DFT results

Compound; Space group; System; Functional; Remark; Calculated VBM–CBM gap [eV]; measured
Au4Ag4Sn; I4/mmm; (110) surface, 6.3 Å film; HSE12s; -; 0.0; -
scandium bismuth oxide (Sc₄Bi₂O); #139; (100)-oriented surface, 6.4 Å thick; HISS; -; 0.0; -
(110)-oriented intermetallic Ir₅CuAl₄ surface; #123; 8.4 Å thick; HSE; -; 0.0; -
intermetallic BaSr₂In₃; -; (101) surface slab, ~8 Å slab cut parallel to {310} of the cubic parent structure, with Tl occupying the outermost In sites; HSE12s; -; 0.0; -
strontium copper germanide (Sr₂CuGe₂); -; (010) surface slab, approximately 9 Å thick, indexed in the ordered unit cell, with Ba on the outermost Sr sites; GGA-PBEsol; -; 0.0; -
(0001)-oriented intermetallic TiW₃ surface; #166; 3.7 Å thick; WC; -; 0.0; -
strontium palladium ruthenium germanide (SrPdRuGe₂); #119; (100)-oriented surface, 4.2 Å thick; r²SCAN; -; 0.0; -
iron ruthenium silver oxide (FeRuAg₂O₈); #82; -; AM05; -; 0.0; -
intermetallic Cu₂InSn; #59; -; HSE12s; -; 0.0; -
intermetallic HfTi₂Al₂; #127; -; r2SCAN+SOC; -; 0.0; -
(100)-oriented HPN₂ surface; #19; 7.0 Å thick; HSE; -; 3.0; -
calcium manganese phosphide (Ca₅MnP₄); #8; (010)-oriented surface, 8.1 Å thick; HSE12s; not the ground state; 0.5; -
ZnIn2SeS3; Cm; -; HSE; -; 2.3; -
intermetallic CaMg₄La₅; #123; -; HSE; -; 0.0; -
(110)-oriented LaPd₂GeSb surface; #129; 4.5 Å thick; mBEEF; -; 0.0; -
intermetallic Hf₂RhZn; -; (110) surface slab, approx. thickness 9 Å, Ir instead of the outermost Rh; HSE; -; 0.0; -
Y2Au2Bi; P4/mbm; (100) surface, 7.9 Å film; HSE12; -; 0.0; -
Np; #129; -; r²SCAN; -; 0.0; band gap 0 eV (β, metallic, no gap)
(100)-oriented BaBF₅ surface; #31; 12.4 Å thick; sX-LDA; doubtful: the run may have ended in a false, metastable or unconverged electronic or spin state; 9.0; -
ordered Zn₀.₄Cd₀.₆S₀.₂Te₀.₈; #1; -; GGA-PBEsol; -; 0.7; -
Sc₃RhGaAl₂SnGe; #6; -; rev-vdW-DF2; -; 0.0; -
(110)-oriented intermetallic Ta₄Ru surface; #87; 5.1 Å thick; HSE; -; 0.0; -
(100)-oriented intermetallic Pd₂Zn₅ surface; #127; 4.4 Å thick; HSE; -; 0.0; -
Co4Al5Si; C2/m; (010) surface, 7.9 Å film; HSE; -; 0.0; -
(112̄0)-oriented intermetallic PdNi₅ surface; #187; 3.8 Å thick; HSE; -; 0.0; -
Ta5Ge; Cmmm; -; LDA; -; 0.0; -
Au4Cu4In; I4/m; -; HISS; -; 0.0; -
zirconium chromium boride (ZrCrB); #129; (001)-oriented surface, 13.4 Å thick; HSE; -; 0.0; -
Na2HgSnSe4; I-42m; -; r2SCAN+rVV10; -; 1.7; -
titanium tin platinum selenide (Ti₂SnPtSe₈); #12; -; HSE06+D3; -; 0.6; -
TlNbOBr₄; #5; nanosheet, 2 layers thick; r²SCAN; -; 1.4; -
CdSbO2Cl; P21/m; (010) surface, 12.0 Å film; HISS+SOC; -; 4.0; -